Computed values

Hf4GaSi in #97 by r²SCAN → average volume per atom 19.1 Å³/atom
SnPtS3Se in P3m1 by r²SCAN+D3(BJ) → a 3.642 Å, c lattice constant 11.30 Å, ρ 6.253 g/cc, nearest-neighbor distance averaged over all atoms 2.503 Å, mean nearest-neighbour (NN) distance of selenium for a coordination number of 3 2.485 Å
ordered AlAs0.5Sb0.5 in #160 by r²SCAN → harmonic average of the effective mass of holes over crystal directions 0.226 m_e
WPt in #51 by DFT-LDA → DOS near EF (about ±0.2 eV) 0.668 states/eV per atom, average Fermi velocity 3.948 10⁵ m/s
Na2Rh in #225 by r²SCAN → DOS near EF (about ±0.2 eV) 1.924 states/eV per atom, average Fermi velocity 1.051 10⁵ m/s, degree of spin polarisation around EF -88.67 %, largest on-site spin moment 0.862 μ_B
ZrTiPt2Si2 in P-4m2 by DFT-LDA → Debye temperature derived from elastic moduli 359.2 K
ZrCuAg2 in #139 by GGA-PBEsol → formation energy from the elements 0.01 eV per atom
Nb3N2 in R-3c by GGA-PBEsol → bulk modulus 294 GPa
La2Co4ZnGe3 in #115 by HSE → formation energy from the elements -0.22 eV per atom
HfS2 in Pca21 by HSE → ρ 6.802 g/cc, nearest-neighbor distance averaged over all atoms 2.530 Å, a 6.371 Å, b-axis lattice constant 6.052 Å, c lattice constant 6.144 Å, mean first-shell distance ⟨R⟩ for the S site 2.609 Å; vs measured: HfS2 (P-3m1): density = 6.03 g/cm³
CsKNaAu3Bi2 in #160 by GGA-PBEsol → bulk modulus 21 GPa
ordered In0.5Ga1.5Sb in #164 by GGA-PBEsol → average volume per atom 22.6 Å³/atom
NbIrPb in #216 by WC (remark: doubtful) → harmonic average of the effective mass of holes over crystal directions 0.709 m_e
GaAlWO6 in #163 by BEEF-vdW → bulk modulus 177 GPa
Tl2Ti2O7 in C2/m by r²SCAN+D3(BJ)-ATM → harmonic average of the effective mass of holes over crystal directions 1.418 m_e, highest phonon frequency at q = 0 for the cell used in the calculation 854.2 cm⁻¹
CaRuCuSi2 in #119 by HSE → calculated energy gap 0.00 eV